Calculated properties

Q: What does hybrid DFT (HSE06) give for Ni3Co2 (space group C2/c)?
A: The net magnetization is 1.26 μB per atom.